Relaxed structures from a DFT study of F on C's site at the C core of the Lomer edge dislocation in SiC (F-43m)

They can include metastable forms and reference structures, such as a clean host or a free molecule. Learned potentials proposed many of the starting structures, and made any amorphous part.

The defect in the dipole's cell (C279FSi280, charge +1), relaxed in r2SCAN:
560
Lattice="15.3561 -15.482 -1.5404 15.3562 15.482 1.5401 0 0 12.3218" pbc="T T T"
Si 15.304 -13.82 0
C 16.957 -12.725 0
C 13.895 -12.649 0
Si 15.746 -9.397 0
Si 18.826 -9.444 0
Si 12.735 -9.321 0
Si 9.726 -9.192 0.004
C 20.43 -8.356 0
C 14.271 -8.267 0
C 17.31 -8.306 0
C 8.187 -8.193 0
C 11.266 -8.211 0
Si 6.648 -5.155 0
Si 9.728 -5.154 0
Si 12.736 -5.067 0
Si 15.733 -4.987 0
Si 18.819 -4.951 0
Si 21.964 -4.886 0
Si 25.121 -4.886 0
C 8.188 -4.174 0
C 5.177 -4.056 0
C 11.198 -4.055 0
C 14.166 -3.905 0
C 17.217 -3.86 0.001
C 20.34 -3.795 0
C 26.747 -3.791 0.001
C 23.545 -3.699 0
Si 7.038 -1.036 0
Si 9.338 -1.035 0
Si 4.175 -0.674 0
Si 12.201 -0.674 0
Si 1.123 -0.581 0.001
Si 15.254 -0.58 0.001
Si 18.355 -0.512 -0.003
Si 28.733 -0.515 0.001
Si 21.541 -0.374 0.002
Si 25.55 -0.367 0.001
C 15.06 -14.904 1.541
Si 14.073 -11.563 1.544
Si 17.12 -11.632 1.541
C 18.756 -10.562 1.54
C 15.659 -10.49 1.54
C 12.67 -10.377 1.54
Si 8.187 -7.17 1.542
Si 11.274 -7.18 1.539
Si 14.288 -7.195 1.54
Si 17.324 -7.194 1.54
Si 20.433 -7.208 1.54
Si 23.543 -7.212 1.54
C 6.64 -6.174 1.539
C 9.735 -6.174 1.54
C 12.777 -6.117 1.539
C 15.787 -6.083 1.54
C 18.866 -6.077 1.54
C 21.988 -6.04 1.54
Si 8.188 -3.169 1.54
Si 5.25 -3.012 1.54
Si 11.126 -3.011 1.54
Si 14.044 -2.818 1.54
Si 17.099 -2.757 1.54
Si 20.257 -2.676 1.54
Si 26.832 -2.67 1.541
Si 23.539 -2.553 1.541
C 6.771 -2.046 1.54
C 9.604 -2.046 1.54
C 3.927 -1.756 1.54
C 12.448 -1.756 1.54
C 15.469 -1.669 1.54
C 18.566 -1.607 1.54
C 28.525 -1.609 1.541
C 21.782 -1.494 1.54
C 25.311 -1.477 1.541
Si 6.232 1.436 1.54
Si 10.144 1.436 1.54
Si 3.042 1.598 1.54
Si 13.334 1.599 1.54
Si 16.424 1.663 1.54
Si 21.99 1.741 1.54
Si 19.444 1.757 1.54
Si 27.637 1.757 1.542
C 8.187 2.409 1.54
C 4.774 2.655 1.54
C 11.6 2.656 1.54
C 14.771 2.758 1.54
C 17.826 2.837 1.54
C 20.75 3.063 1.54
C 26.33 3.053 1.544
Si 6.621 5.942 1.54
Si 9.753 5.942 1.54
Si 12.905 6.038 1.54
Si 15.985 6.084 1.54
Si 18.997 6.157 1.539
Si 22.005 6.286 1.542
C 8.187 7.108 1.541
C 11.3 7.127 1.541
C 14.42 7.177 1.54
C 17.46 7.214 1.54
C 20.466 7.27 1.54
Si 18.996 10.413 1.54
Si 12.911 10.532 1.541
Si 15.999 10.493 1.54
C 14.515 11.623 1.541
C 17.566 11.577 1.54
Si 24.915 1.941 1.553
F 23.621 3.362 1.704
Si 15.314 -13.82 3.082
C 13.913 -12.652 3.082
C 16.965 -12.725 3.081
Si 15.748 -9.397 3.081
Si 18.827 -9.444 3.081
Si 12.741 -9.319 3.083
Si 9.733 -9.19 3.096
C 20.43 -8.356 3.08
C 14.275 -8.265 3.08
C 17.312 -8.306 3.08
C 8.188 -8.19 3.079
C 11.272 -8.206 3.079
Si 6.648 -5.155 3.08
Si 9.727 -5.155 3.081
Si 12.737 -5.067 3.08
Si 15.733 -4.987 3.08
Si 18.82 -4.951 3.08
Si 21.964 -4.886 3.081
Si 25.121 -4.886 3.081
C 8.188 -4.175 3.08
C 5.177 -4.056 3.08
C 11.198 -4.056 3.08
C 14.166 -3.905 3.08
C 17.217 -3.86 3.079
C 20.34 -3.795 3.08
C 26.747 -3.791 3.081
C 23.545 -3.699 3.082
Si 7.038 -1.036 3.08
Si 9.338 -1.035 3.081
Si 4.175 -0.675 3.08
Si 12.201 -0.674 3.081
Si 1.123 -0.581 3.08
Si 15.254 -0.58 3.079
Si 18.355 -0.513 3.083
Si 28.733 -0.515 3.081
Si 21.541 -0.379 3.08
Si 25.55 -0.376 3.087
C 5.894 0.378 3.08
C 10.481 0.378 3.081
C 2.794 0.516 3.081
C 13.582 0.516 3.081
C 16.673 0.578 3.079
C 19.767 0.679 3.09
C 27.319 0.678 3.082
C 22.753 1.07 3.101
C 24.356 1.082 3.092
Si 8.187 3.576 3.08
Si 4.905 3.76 3.081
Si 11.47 3.761 3.081
Si 14.611 3.851 3.08
Si 17.658 3.92 3.083
Si 20.608 4.09 3.083
Si 26.483 4.096 3.092
C 6.595 4.781 3.081
C 9.78 4.781 3.081
C 12.974 4.921 3.081
C 16.071 4.994 3.081
C 19.064 5.103 3.08
C 22.021 5.256 3.068
C 25.075 5.265 3.076
Si 11.297 8.275 3.081
Si 14.407 8.288 3.081
Si 17.444 8.286 3.079
Si 20.458 8.3 3.078
C 9.743 9.444 3.081
C 12.864 9.407 3.081
C 15.944 9.399 3.08
C 18.954 9.364 3.079
Si 14.635 12.724 3.081
Si 17.689 12.663 3.08
C 16.264 13.814 3.081
Si 23.548 4.391 3.271
C 15.065 -14.906 4.621
Si 14.077 -11.563 4.622
Si 17.123 -11.632 4.621
C 18.758 -10.562 4.621
C 15.663 -10.489 4.621
C 12.677 -10.373 4.622
Si 8.187 -7.173 4.622
Si 11.276 -7.179 4.622
Si 14.289 -7.194 4.621
Si 17.325 -7.194 4.621
Si 20.434 -7.207 4.621
Si 23.543 -7.212 4.621
C 6.64 -6.174 4.62
C 9.735 -6.174 4.62
C 12.779 -6.116 4.62
C 15.788 -6.082 4.62
C 18.866 -6.077 4.62
C 21.988 -6.039 4.621
Si 8.188 -3.17 4.62
Si 5.25 -3.013 4.62
Si 11.126 -3.012 4.621
Si 14.043 -2.819 4.62
Si 17.098 -2.76 4.62
Si 20.252 -2.676 4.621
Si 26.834 -2.671 4.621
Si 23.539 -2.549 4.622
C 6.771 -2.047 4.62
C 9.604 -2.046 4.621
C 3.928 -1.757 4.62
C 12.448 -1.756 4.62
C 15.468 -1.669 4.62
C 18.564 -1.614 4.62
C 28.526 -1.61 4.62
C 21.773 -1.49 4.623
C 25.314 -1.481 4.623
Si 6.234 1.436 4.621
Si 10.143 1.436 4.621
Si 3.047 1.598 4.621
Si 13.33 1.599 4.621
Si 16.42 1.662 4.621
Si 19.429 1.753 4.629
Si 27.655 1.757 4.628
Si 22.244 2.071 4.635
Si 24.844 2.075 4.642
C 8.187 2.408 4.621
C 4.777 2.655 4.621
C 11.598 2.655 4.621
C 14.767 2.758 4.621
C 17.818 2.834 4.622
C 20.703 3.044 4.621
C 26.385 3.047 4.626
C 23.543 3.302 4.647
Si 6.621 5.942 4.621
Si 9.753 5.943 4.621
Si 12.904 6.038 4.621
Si 15.984 6.085 4.621
Si 18.991 6.16 4.621
Si 22.002 6.286 4.633
C 8.187 7.108 4.621
C 11.3 7.127 4.621
C 14.419 7.178 4.621
C 17.457 7.217 4.619
C 20.462 7.272 4.616
Si 18.995 10.413 4.619
Si 12.911 10.532 4.621
Si 15.999 10.493 4.62
C 14.515 11.623 4.62
C 17.566 11.577 4.62
Si 15.315 -13.82 6.161
C 13.915 -12.652 6.161
C 16.966 -12.725 6.161
Si 15.749 -9.396 6.161
Si 18.827 -9.444 6.161
Si 12.741 -9.316 6.161
Si 9.733 -9.198 6.159
C 20.431 -8.356 6.161
C 14.277 -8.263 6.161
C 17.313 -8.305 6.161
C 8.187 -8.194 6.16
C 11.272 -8.205 6.161
Si 6.647 -5.156 6.16
Si 9.728 -5.156 6.161
Si 12.736 -5.067 6.161
Si 15.732 -4.988 6.161
Si 18.819 -4.952 6.161
Si 21.964 -4.886 6.162
Si 25.121 -4.886 6.162
C 8.188 -4.176 6.161
C 5.177 -4.057 6.16
C 11.198 -4.056 6.161
C 14.166 -3.905 6.161
C 17.216 -3.861 6.161
C 20.339 -3.796 6.162
C 26.747 -3.792 6.161
C 23.544 -3.699 6.162
Si 7.038 -1.037 6.161
Si 9.338 -1.036 6.161
Si 4.177 -0.675 6.161
Si 12.2 -0.675 6.161
Si 1.126 -0.582 6.161
Si 15.252 -0.582 6.161
Si 18.355 -0.517 6.159
Si 28.735 -0.517 6.162
Si 21.545 -0.376 6.163
Si 25.542 -0.374 6.165
C 5.896 0.378 6.161
C 10.48 0.378 6.161
C 2.796 0.516 6.161
C 13.58 0.516 6.161
C 16.669 0.576 6.16
C 19.767 0.67 6.163
C 27.325 0.672 6.163
C 22.727 1.058 6.159
C 24.361 1.058 6.162
Si 8.188 3.576 6.161
Si 4.907 3.76 6.161
Si 11.469 3.761 6.161
Si 14.608 3.85 6.161
Si 17.654 3.919 6.161
Si 20.604 4.099 6.165
Si 26.484 4.103 6.169
Si 23.543 4.293 6.179
C 6.595 4.781 6.161
C 9.779 4.781 6.161
C 12.973 4.921 6.161
C 16.068 4.994 6.162
C 19.055 5.108 6.161
C 22.013 5.268 6.161
C 25.074 5.269 6.162
Si 11.297 8.275 6.161
Si 14.406 8.289 6.161
Si 17.443 8.287 6.16
Si 20.457 8.3 6.16
C 9.743 9.443 6.162
C 12.864 9.407 6.161
C 15.943 9.4 6.16
C 18.953 9.364 6.159
Si 14.635 12.723 6.161
Si 17.69 12.662 6.16
C 16.265 13.813 6.16
C 15.065 -14.905 7.701
Si 14.077 -11.563 7.7
Si 17.123 -11.632 7.701
C 18.758 -10.562 7.701
C 15.663 -10.489 7.701
C 12.677 -10.374 7.701
Si 8.187 -7.173 7.698
Si 11.275 -7.18 7.699
Si 14.288 -7.194 7.702
Si 17.325 -7.194 7.701
Si 20.433 -7.207 7.701
Si 23.543 -7.212 7.702
C 6.639 -6.175 7.701
C 9.735 -6.175 7.701
C 12.778 -6.117 7.702
C 15.787 -6.082 7.702
C 18.866 -6.078 7.701
C 21.988 -6.039 7.702
Si 8.188 -3.171 7.701
Si 5.25 -3.013 7.701
Si 11.126 -3.012 7.701
Si 14.042 -2.819 7.701
Si 17.096 -2.76 7.701
Si 20.253 -2.674 7.701
Si 26.833 -2.671 7.702
Si 23.54 -2.546 7.702
C 6.771 -2.047 7.701
C 9.604 -2.046 7.701
C 3.928 -1.757 7.701
C 12.447 -1.756 7.701
C 15.467 -1.669 7.701
C 18.561 -1.613 7.701
C 28.527 -1.611 7.702
C 21.771 -1.487 7.701
C 25.316 -1.484 7.703
Si 6.234 1.436 7.701
Si 10.143 1.436 7.701
Si 3.048 1.598 7.701
Si 13.33 1.598 7.701
Si 16.418 1.661 7.701
Si 19.437 1.753 7.7
Si 27.652 1.757 7.702
Si 22.247 2.073 7.699
Si 24.837 2.077 7.702
C 8.187 2.408 7.701
C 4.778 2.655 7.701
C 11.598 2.655 7.701
C 14.765 2.758 7.701
C 17.817 2.83 7.701
C 20.702 3.046 7.7
C 26.385 3.046 7.702
C 23.542 3.308 7.693
Si 6.622 5.943 7.702
Si 9.753 5.943 7.702
Si 12.904 6.038 7.701
Si 15.981 6.086 7.701
Si 18.991 6.164 7.7
Si 21.997 6.283 7.698
C 8.187 7.108 7.702
C 11.3 7.127 7.702
C 14.417 7.179 7.701
C 17.455 7.218 7.701
C 20.459 7.277 7.699
Si 18.996 10.412 7.7
Si 12.911 10.532 7.701
Si 15.999 10.494 7.701
C 14.515 11.623 7.701
C 17.566 11.576 7.701
Si 15.313 -13.82 9.241
C 13.913 -12.651 9.241
C 16.964 -12.725 9.241
Si 15.747 -9.397 9.241
Si 18.826 -9.444 9.241
Si 12.741 -9.321 9.24
Si 9.732 -9.19 9.223
C 20.43 -8.356 9.242
C 14.274 -8.266 9.243
C 17.311 -8.306 9.242
C 8.187 -8.19 9.242
C 11.272 -8.207 9.244
Si 6.648 -5.156 9.241
Si 9.727 -5.155 9.241
Si 12.736 -5.068 9.242
Si 15.732 -4.988 9.242
Si 18.819 -4.951 9.241
Si 21.964 -4.885 9.242
Si 25.121 -4.885 9.242
C 8.187 -4.175 9.241
C 5.177 -4.057 9.241
C 11.197 -4.056 9.242
C 14.165 -3.905 9.242
C 17.215 -3.861 9.242
C 20.339 -3.795 9.241
C 26.747 -3.79 9.244
C 23.544 -3.697 9.242
Si 7.038 -1.037 9.241
Si 9.338 -1.036 9.241
Si 4.177 -0.675 9.241
Si 12.2 -0.674 9.241
Si 1.125 -0.582 9.241
Si 15.252 -0.581 9.241
Si 18.355 -0.517 9.242
Si 28.735 -0.516 9.242
Si 21.544 -0.375 9.239
Si 25.541 -0.373 9.24
C 5.896 0.378 9.241
C 10.48 0.378 9.241
C 2.796 0.516 9.242
C 13.58 0.516 9.241
C 16.669 0.576 9.241
C 19.767 0.67 9.238
C 27.324 0.673 9.241
C 22.726 1.058 9.24
C 24.36 1.059 9.244
Si 8.188 3.576 9.242
Si 4.907 3.76 9.242
Si 11.469 3.761 9.242
Si 14.608 3.851 9.241
Si 17.654 3.92 9.24
Si 20.603 4.099 9.235
Si 26.484 4.102 9.235
Si 23.541 4.296 9.204
C 6.595 4.781 9.242
C 9.779 4.781 9.242
C 12.973 4.921 9.242
C 16.067 4.994 9.24
C 19.054 5.108 9.24
C 22.012 5.269 9.236
C 25.074 5.269 9.237
Si 11.296 8.275 9.242
Si 14.405 8.289 9.242
Si 17.442 8.287 9.241
Si 20.456 8.301 9.239
C 9.743 9.444 9.242
C 12.863 9.408 9.242
C 15.943 9.401 9.242
C 18.953 9.365 9.242
Si 14.636 12.723 9.242
Si 17.69 12.662 9.241
C 16.266 13.813 9.241
C 23.54 3.299 10.732
C 15.059 -14.904 10.782
Si 14.072 -11.563 10.779
Si 17.12 -11.632 10.782
C 18.755 -10.563 10.782
C 15.658 -10.491 10.782
C 12.667 -10.379 10.783
Si 8.187 -7.17 10.78
Si 11.273 -7.18 10.783
Si 14.288 -7.195 10.782
Si 17.324 -7.194 10.782
Si 20.433 -7.208 10.782
Si 23.543 -7.212 10.782
C 6.64 -6.174 10.782
C 9.735 -6.174 10.782
C 12.777 -6.118 10.782
C 15.787 -6.083 10.782
C 18.866 -6.077 10.782
C 21.988 -6.039 10.782
Si 8.188 -3.17 10.781
Si 5.25 -3.012 10.781
Si 11.126 -3.011 10.782
Si 14.043 -2.818 10.782
Si 17.098 -2.759 10.782
Si 20.252 -2.675 10.781
Si 26.833 -2.669 10.784
Si 23.538 -2.546 10.782
C 6.771 -2.046 10.781
C 9.604 -2.046 10.782
C 3.928 -1.756 10.782
C 12.448 -1.756 10.782
C 15.468 -1.668 10.782
C 18.564 -1.613 10.782
C 28.525 -1.609 10.784
C 21.772 -1.488 10.781
C 25.313 -1.475 10.785
Si 6.234 1.436 10.782
Si 10.143 1.436 10.782
Si 3.046 1.599 10.781
Si 13.33 1.599 10.781
Si 16.42 1.662 10.781
Si 19.428 1.754 10.772
Si 27.654 1.757 10.776
Si 22.241 2.07 10.762
Si 24.843 2.077 10.765
C 8.187 2.408 10.782
C 4.777 2.655 10.782
C 11.598 2.655 10.782
C 14.766 2.758 10.781
C 17.817 2.834 10.779
C 20.702 3.045 10.779
C 26.384 3.048 10.779
Si 6.621 5.942 10.782
Si 9.753 5.943 10.782
Si 12.904 6.038 10.782
Si 15.983 6.085 10.781
Si 18.989 6.159 10.78
Si 21.999 6.29 10.762
C 8.187 7.108 10.782
C 11.3 7.127 10.782
C 14.418 7.178 10.782
C 17.456 7.217 10.782
C 20.459 7.273 10.784
Si 18.995 10.413 10.782
Si 12.911 10.532 10.783
Si 15.999 10.494 10.782
C 14.515 11.623 10.783
C 17.566 11.577 10.782
Si 23.54 4.435 12.058
C 5.894 0.378 12.322
C 10.481 0.378 12.322
C 2.794 0.516 12.322
C 13.582 0.516 12.321
C 16.673 0.579 12.323
C 19.767 0.681 12.31
C 27.318 0.679 12.323
C 22.752 1.082 12.301
C 24.354 1.103 12.325
Si 8.187 3.576 12.322
Si 4.905 3.76 12.322
Si 11.47 3.761 12.322
Si 14.61 3.851 12.322
Si 17.656 3.92 12.318
Si 20.605 4.087 12.32
Si 26.481 4.091 12.317
C 6.594 4.781 12.322
C 9.78 4.781 12.322
C 12.974 4.921 12.322
C 16.07 4.994 12.321
C 19.062 5.103 12.32
C 22.009 5.26 12.335
C 25.076 5.262 12.335
Si 11.297 8.275 12.322
Si 14.406 8.289 12.322
Si 17.444 8.286 12.322
Si 20.458 8.3 12.323
C 9.743 9.443 12.322
C 12.864 9.407 12.323
C 15.944 9.4 12.322
C 18.954 9.364 12.322
Si 14.635 12.724 12.323
Si 17.689 12.663 12.322
C 16.264 13.814 12.323
